amorphous ZnTeOx (Zn:Te = 19:81) by r2SCAN+rVV10 (remark: a learned potential made the glass; this method failed its lab check; its conductivities tend to be low) => κ_AF at 300 K 0.510 W/(m K), 300 K thermal diffusivity 0.241 mm²/s
amorphous Si60Al40 oxynitride with 5% N by r2SCAN+rVV10 (remark: a learned potential made the glass; this method failed its lab check; its conductivities tend to be low) => κ_AF at 300 K 0.991 W/(m K), 300 K thermal diffusivity 0.523 mm²/s
amorphous In46Ga27Zn27 oxide by r2SCAN+rVV10 (remark: a learned potential made the glass; this method failed its lab check; its conductivities tend to be low) => κ_AF at 300 K 0.795 W/(m K), 300 K thermal diffusivity 0.308 mm²/s
amorphous HfLuOx (Hf:Lu = 87:13) by r2SCAN+rVV10 (remark: a learned potential made the glass; this method failed its lab check; its conductivities tend to be low) => κ_AF at 300 K 0.846 W/(m K), 300 K thermal diffusivity 0.332 mm²/s
amorphous Zn48In39Sn13 oxide by r2SCAN+rVV10 (remark: a learned potential made the glass; this method failed its lab check; its conductivities tend to be low) => κ_AF at 300 K 0.806 W/(m K), 300 K thermal diffusivity 0.306 mm²/s
amorphous AlBYOx (Al:B:Y = 56:22:22) by r2SCAN+rVV10 (remark: a learned potential made the glass; this method failed its lab check; its conductivities tend to be low) => κ_AF at 300 K 0.998 W/(m K), 300 K thermal diffusivity 0.428 mm²/s
amorphous Zr37La36Hf27 oxide by r2SCAN+rVV10 (remark: a learned potential made the glass; this method failed its lab check; its conductivities tend to be low) => κ_AF at 300 K 0.824 W/(m K), 300 K thermal diffusivity 0.349 mm²/s
amorphous Si42Al23Ba23Sr12 oxynitride with 44% N by r2SCAN+rVV10 (remark: a learned potential made the glass; this method failed its lab check; its conductivities tend to be low) => κ_AF at 300 K 0.639 W/(m K), 300 K thermal diffusivity 0.339 mm²/s
amorphous SiCNH (atomic ratio Si:C:N:H = 28:61:5:6, 2.060 g/cm3) by r2SCAN+rVV10 (remark: a learned potential made the glass; this method failed its lab check; its conductivities tend to be low) => κ_AF at 300 K 0.871 W/(m K), 300 K thermal diffusivity 0.527 mm²/s
amorphous As–Se–S (7 at.% As, 60 at.% Se and 33 at.% S) by r2SCAN+rVV10 (remark: a learned potential made the glass; this method failed its lab check; its conductivities tend to be low) => κ_AF at 300 K 0.121 W/(m K), 300 K thermal diffusivity 0.0950 mm²/s
amorphous Ta0.74Hf0.26Ox by r2SCAN+rVV10 (remark: a learned potential made the glass; this method failed its lab check; its conductivities tend to be low) => κ_AF at 300 K 0.718 W/(m K), 300 K thermal diffusivity 0.313 mm²/s
amorphous Zr36Hf26Nb23Sr15 oxide by r2SCAN+rVV10 (remark: a learned potential made the glass; this method failed its lab check; its conductivities tend to be low) => κ_AF at 300 K 0.810 W/(m K), 300 K thermal diffusivity 0.342 mm²/s
amorphous Zn0.66Ga0.34Ox by r2SCAN+rVV10 (remark: a learned potential made the glass; this method failed its lab check; its conductivities tend to be low) => κ_AF at 300 K 0.762 W/(m K), 300 K thermal diffusivity 0.289 mm²/s
amorphous Ge14Te50Se36 by r2SCAN+rVV10 (remark: a learned potential made the glass; the alloy has partly unmixed; this method failed its lab check; its conductivities tend to be low) => κ_AF at 300 K 0.129 W/(m K), 300 K thermal diffusivity 0.109 mm²/s
amorphous Y0.51Zr0.29Lu0.12Ti0.08Ox by r2SCAN+rVV10 (remark: a learned potential made the glass; this method failed its lab check; its conductivities tend to be low) => κ_AF at 300 K 0.908 W/(m K), 300 K thermal diffusivity 0.376 mm²/s
amorphous Zn40In28Sn25Ga7 oxide by r2SCAN+rVV10 (remark: a learned potential made the glass; this method failed its lab check; its conductivities tend to be low) => κ_AF at 300 K 0.763 W/(m K), 300 K thermal diffusivity 0.301 mm²/s
amorphous Hf59Zr35Ba6 oxide by r2SCAN+rVV10 (remark: a learned potential made the glass; this method failed its lab check; its conductivities tend to be low) => κ_AF at 300 K 0.826 W/(m K), 300 K thermal diffusivity 0.335 mm²/s
amorphous La82Zr18 oxide by r2SCAN+rVV10 (remark: a learned potential made the glass; this method failed its lab check; its conductivities tend to be low) => κ_AF at 300 K 0.756 W/(m K), 300 K thermal diffusivity 0.351 mm²/s
amorphous Bi0.69Al0.21Si0.1Ox by r2SCAN+rVV10 (remark: a learned potential made the glass; this method failed its lab check; its conductivities tend to be low) => κ_AF at 300 K 0.503 W/(m K), 300 K thermal diffusivity 0.248 mm²/s
amorphous Sb58Te42 by r2SCAN+rVV10 (remark: a learned potential made the glass; this method failed its lab check; its conductivities tend to be low) => κ_AF at 300 K 0.168 W/(m K), 300 K thermal diffusivity 0.142 mm²/s
amorphous Hf-Mg-Sr-O-N (cation ratio Hf:Mg:Sr = 65:27:8, N/(N+O) = 0.06) by r2SCAN+rVV10 (remark: a learned potential made the glass; this method failed its lab check; its conductivities tend to be low) => κ_AF at 300 K 0.785 W/(m K), 300 K thermal diffusivity 0.319 mm²/s
amorphous Zr63Hf37 oxide by r2SCAN+rVV10 (remark: a learned potential made the glass; this method failed its lab check; its conductivities tend to be low) => κ_AF at 300 K 0.959 W/(m K), 300 K thermal diffusivity 0.374 mm²/s
amorphous Ti0.58Nb0.19Al0.14La0.09Ox by r2SCAN+rVV10 (remark: a learned potential made the glass; this method failed its lab check; its conductivities tend to be low) => κ_AF at 300 K 1.06 W/(m K), 300 K thermal diffusivity 0.419 mm²/s
amorphous Ga-In-O (cation ratio Ga:In = 62:38) by r2SCAN+rVV10 (remark: a learned potential made the glass; this method failed its lab check; its conductivities tend to be low) => κ_AF at 300 K 0.808 W/(m K), 300 K thermal diffusivity 0.319 mm²/s
amorphous lanthanum aluminum oxide (Al/(La+Al) = 0.1) by r2SCAN+rVV10 (remark: a learned potential made the glass; this method failed its lab check; its conductivities tend to be low) => κ_AF at 300 K 0.711 W/(m K), 300 K thermal diffusivity 0.344 mm²/s
amorphous SiH (2.073 g/cm3) by r2SCAN+rVV10 (remark: a learned potential made the glass; this method failed its lab check; its conductivities tend to be low) => κ_AF at 300 K 0.586 W/(m K), 300 K thermal diffusivity 0.295 mm²/s
amorphous Li2O-GeO2 (30 mol% Li2O, balance GeO2) by r2SCAN+rVV10 (remark: a learned potential made the glass; this method failed its lab check; its conductivities tend to be low) => κ_AF at 300 K 0.805 W/(m K), 300 K thermal diffusivity 0.331 mm²/s
amorphous Hf-Si-Al-O-N (cation ratio Hf:Si:Al = 55:34:11, N/(N+O) = 0.5) by r2SCAN+rVV10 (remark: a learned potential made the glass; this method failed its lab check; its conductivities tend to be low) => κ_AF at 300 K 0.702 W/(m K), 300 K thermal diffusivity 0.305 mm²/s
amorphous Hf0.52Al0.31Si0.17Ox by r2SCAN+rVV10 (remark: a learned potential made the glass; this method failed its lab check; its conductivities tend to be low) => κ_AF at 300 K 0.794 W/(m K), 300 K thermal diffusivity 0.328 mm²/s
amorphous Ga30As21Se49 by r2SCAN+rVV10 (remark: a learned potential made the glass; this method failed its lab check; its conductivities tend to be low) => κ_AF at 300 K 0.212 W/(m K), 300 K thermal diffusivity 0.143 mm²/s
amorphous arsenic-selenium (50 at.% As and 50 at.% Se) by r2SCAN+rVV10 (remark: a learned potential made the glass; this method failed its lab check; its conductivities tend to be low) => κ_AF at 300 K 0.149 W/(m K), 300 K thermal diffusivity 0.109 mm²/s
amorphous SiNH (atomic ratio Si:N:H = 68:12:20, 2.341 g/cm3) by r2SCAN+rVV10 (remark: a learned potential made the glass; this method failed its lab check; its conductivities tend to be low) => κ_AF at 300 K 0.649 W/(m K), 300 K thermal diffusivity 0.355 mm²/s